BaSmAl4 (space group No. 216) | linear response in r2SCAN | electron-phonon coupling λ 0.50
YSc2S3 (space group No. 164) | linear response in r2SCAN | electron-phonon coupling λ 0.83
Mo2Si (space group No. 70) | linear response in r2SCAN | electron-phonon coupling λ 0.41
NaHg7 (space group Fm-3m) | linear response in r2SCAN | electron-phonon coupling λ 0.99